| Formula | Space group | System | Theory | Remark | Result |
|---|---|---|---|---|---|
| unsupported GaN(110) film (NaCl structure, Fm-3m, 5 cation layers) | - | nothing adsorbed on either face | r2SCAN+rVV10 | not checked against measurements; it may have no barrier to the lower form; only metastable | effective coordination number in cation layer 1 (counted from the surface, mean of both faces) 3.9; effective coordination number in cation layer 2 (counted from the surface, mean of both faces) 5.7; effective coordination number in cation layer 3 (counted from the surface, mean of both faces) 6.0 |
| amorphous InGaZnO_x (In/Ga/Zn molar ratio 2/1/1) | - | In atom (with a share of the trapped electrons; neighbours O at 2.12, 2.20, 2.27, 2.31 and 2.48 Å; nearest metal In at 2.91 Å; 4.33 Å from the defect) at interstitial H (charge -1; as a hydroxyl; nearest metals Zn at 2.1 Å, Zn at 2.3 Å, Ga at 2.3 Å, In at 2.7 Å and In at 3.0 Å) | HSE06 on r2SCAN geometries | such values missed their lab check, which had only other elements; a learned potential made the glass; it may ionize in a larger cell; metals trap two of the electrons, and in HSE06 such forms are almost never as stable as charge +1 | quadrupole coupling C_Q of ¹¹⁵In -223 MHz; field-gradient asymmetry η 0.28 |
| RuTi | Pm-3m | Mo on Ru's site | PBEsol on r2SCAN geometries | not checked against measurements | solution energy (against bulk Mo and bulk Ru) 0.88 eV |
| unsupported 8-cation-layer (011) slab cleaved from ferroelectric o-ZrO₂ (Pca21) | - | polar axis c, in-plane lattice relaxed, with areas as cut, with 1 × (OH⁻ added on the positive face and H⁺ added on the negative face) per 38 Å² cell | r2SCAN+rVV10 | not checked against measurements | mean bond length in cation layer 7 (counted from the polarization's positive face) 2.150 Å; mean bond length in cation layer 8 (counted from the polarization's positive face) 2.090 Å |
| clean Ru(0001) surface | - | reaction Ru(PhEt)(Et-chd) → Ru(PhEt)* + Et-chd* (Ru(PhEt)(Et-chd) = (1-ethyl-1,4-cyclohexadiene)(ethylbenzene)ruthenium) at a full inhibitor layer of butylphosphonic acid (bound by BuPO3H2 → PC4H10O3* + ½ H2; 5.7 per nm²), less one molecule per cell,, A = 1.57 nm², P = 10 Pa | transition-state theory on optB88-vdW//r2SCAN+rVV10 | not checked against measurements; from a constrained structure, not a true saddle; its electronic state is in doubt; the inhibitors move aside, over an unknown barrier; the reference layer relaxed to a lower form; with estimated vibrations | log10 of the rate constant of the reaction from the adsorbed state in s⁻¹ (250 °C) -61.8 |
| P + As system (two neutral atoms in free space) | - | zero of energy at infinitely separated atoms, lowest electronic state obtained | scalar-relativistic CCSD(T) | not checked against measurements | interaction energy (1.8 Å apart) -3.267 eV; interaction energy (2 Å apart) -4.105 eV |
| exchange reaction Si(CH₃)₃(N(CH₃)₂) (g) + AlH₃ (g) → SiH(CH₃)₂(N(CH₃)₂) (g) + AlH₂(CH₃) (g) | - | - | PW6B95-D3(BJ)//ωB97X-D3(BJ) | not checked against measurements | reaction enthalpy at 298 K 0.6 kJ/mol |
| *AlH₃Br + *TiBr₃ → *TiHBr₃ + *AlH₂Br on Al-terminated Al₃Ti(110) | - | - | RPBE//rev-vdW-DF2 | the program warned about an electronic state; no saddle was found on the path | energy of the proposed path's top above the separately adsorbed reactants 0.28 eV |
| tin cluster (n = 5) on a graphene support | - | minimum-energy surface-parallel geometry | r2SCAN+rVV10 | - | shortest Sn-Sn distance within the cluster 2.83 Å; shortest distance to a surface C atom 3.45 Å; net Bader charge on the cluster 0.09 e; net Hirshfeld spin moment on the cluster 1.9 μB; adhesion energy against the free cluster frozen in this shape (positive if bound) 0.76 eV |
| reactant complex of the gas-phase ligand exchange Sn(N(CH3)2)4 + AlH3 → SnH(N(CH3)2)3 + AlH2(N(CH3)2) | - | S = 0 | ωB97X-D3(BJ) | - | Al-N distance (bond that the reaction forms) 1.97 Å; Al-N Mayer bond order (bond that the reaction forms) 0.58 |
| gaseous SbS2⁻ | - | singlet, anion of: antimony disulfide | ωB97X-D3(BJ) | - | Sb-S distance (center to ligand) 2.255 Å; S-Sb-S angle 112 degrees |
| Pca2₁ ZrO₂ with 3.12% Ca on cation sites, compensated by vacancies on 1.56% of O sites | - | uniform switching with polar-spacer interchange, (111) film, ε_biax = -1%, one quasirandom Zr₃₁CaO₆₃ cell | HSE06 on r2SCAN+rVV10 geometries | not checked against measurements | switching barrier 39.1 meV per formula unit |
| regular Si–O bond near the a-SiO₂/a-InGaZnO₄ interface (model 2) | - | 0.8 Å into the amorphous SiO2 from interface 2, total charge 0, reaction: Si-O + H2 → Si-H + H-O | HSE06 + transition-state theory with a kT/h prefactor | one path at one site in one model; an end point may not be fully relaxed; more than one step, with one saddle converged; the path dips below its start; not checked against measurements | log10 of the zero-point-corrected forward rate per second (at 125 °C) -7.7; log10 of the zero-point-corrected forward rate per second (at 400 °C) 1.0 |
| α-Ga2O3 | R-3c | H on O's site, charge +1, no free-carrier scattering, 1e20 defects/cm³, averaged over directions | r2SCAN + T-matrix and Boltzmann transport | this method missed its lab check on dopants that give free carriers | lattice thermal conductivity at 300 K (with only the defect's mass change) 16.3 W/(m K) |
| Mo(NMe2)4 adsorbed on bare θ-TaN(0001), ending in Ta | - | coverage 1.12 per nm², reacted: split into MoC6H18N3 (on Ta) and C2H6N (on Ta), 1 Mo-N bond opened | rev-vdW-DF2 | the same calculation in r2SCAN+rVV10 missed its lab check; the surface is metastable, as it has a lower form; other products may be lower | reactive adsorption energy from the gas (negative if exothermic) -5.06 eV |
| amorphous InGaZnO₄ | - | O atom (bonded to 2 In and 1 Zn; 3.36 Å from the defect) at an O vacancy (charge +2; the missing O was bonded to 2 In and 1 Ga; nearest metals Ga at 2.4 Å, In at 2.5 Å, In at 2.5 Å, Ga at 3.0 Å and Zn at 3.1 Å) | HSE06 on r2SCAN geometries | such values missed their lab check; a learned potential made the glass | quadrupole coupling C_Q of ¹⁷O 6.22 MHz |